First-principles data

r²SCAN+rVV10 shifted to the HSE06 gap gives C2H10N2Nd2O16S4 in P-1 a refractive index at 589 nm normal to the ac plane of 1.64, a n (λ = 589 nm, E at 33° to c) of 1.66 and an index of refraction at 589 nm along a principal axis tilted 40° from a of 1.69. r²SCAN+U shifted to the HSE06 gap gives LiCr₃O₈ in No. 12 a refractive index nc at 589 nm of 2.35, a refractive index at 589 nm for light polarized almost perpendicular to the bc plane of 2.40 and a refractive index at 589 nm in a direction 8° from the b axis of 2.44. r²SCAN shifted to the HSE06 gap predicts that NaMgHgF5 in C2/c has an index of refraction at 589 nm along a principal axis tilted 63° from a of 1.47, a n (λ = 589 nm, E at 24° to c) of 1.52 and a n (E ∥ b, λ = 589 nm) of 1.54. r²SCAN shifted to the HSE06 gap gives MgCdS₂ in No. 156 an ordinary refractive index at 589 nm of 2.20 and a refractive index nc at 589 nm of 2.22. r²SCAN shifted to the HSE06 gap + spin-orbit coupling predicts that Ba₃SrBi₂S in No. 71 has an a-axis refractive index at 589 nm of 3.20, a n (E ∥ b, λ = 589 nm) of 3.28 and a refractive index nc at 589 nm of 3.46. r²SCAN+U shifted to the HSE06 gap gives Ca₄Fe₃CrO₁₀ in No. 14 a n (E ∥ b, λ = 589 nm) of 2.08, an index of refraction at 589 nm along a principal axis tilted 14° from a of 2.09 and a n (λ = 589 nm, E at 34° to c) of 2.11. r²SCAN shifted to the HSE06 gap predicts that PrTa₃O₉ in No. 11 has a n (λ = 589 nm, E at 16° to c) of 2.11, an index of refraction at 589 nm along a principal axis tilted 19° from a of 2.18 and a n (E ∥ b, λ = 589 nm) of 2.22. r²SCAN shifted to the HSE06 gap predicts that LaNd₃O₆ in No. 148 has an ordinary refractive index at 589 nm of 1.98 and a refractive index nc at 589 nm of 1.99.